Calculated properties

Calculations on VNi6Sn [No. 123] with r2SCAN meta-GGA yield a resistivity × MFP, worst axis of 18.2 ×10⁻¹⁶ Ω m².
Measurements on Pr3Si2 (P4/mbm) find a density of 6.044 g/cm³ (X-ray). Calculations on Pr3Si2 [No. 127] with r2SCAN meta-GGA yield a shear modulus of 38.3 GPa, an E-modulus of 96.2 GPa, a transverse contraction ratio of 0.25, a mass density of 5.84 g/cm^3, a B of 64.6 GPa and an A^U of 0.19.
With r2SCAN meta-GGA, we obtain for Cu3In3Ta2S8 [No. 5] an electron density-of-states effective mass of 3.2 m₀, an electron effective density of states (Nc) at 300 K of 1.5e+20 cm^-3, an energy separation to the next conduction band of 0.03 eV, an effective mass of a hole (m*_h) of 2.5 m₀, a hole density-of-states effective mass of 3.9 m₀ and a N_V (300 K) of 2e+20 cm^-3.
Calculations on Ag2PtF6 [No. 148] with HSE06 hybrid DFT yield a calculated VBM–CBM gap of 4.20 eV.
With r2SCAN meta-GGA, we obtain for Ca4AlSi3 [No. 25] a CIELAB lightness of 70, a CIE 1976 a* coordinate of -4, a CIELAB b* of -1 and a C* of 4.
Calculations on Fr2VAs2 [Ibam] with r2SCAN+rVV10 yield a largest sphere-integrated spin magnetic moment of 1.34 μ_B.
Calculations on NaCuCdF6 [No. 163] with HSE06 hybrid DFT yield a calculated VBM–CBM gap of 4.00 eV.
Calculations on Ca2Ir3ZnGe4 [No. 115] with r2SCAN meta-GGA yield a minimum Ir–Ge interatomic distance of 2.45 Å, a minimum Zn–Ge interatomic distance of 2.54 Å and a minimum Ca–Ge interatomic distance of 3.19 Å.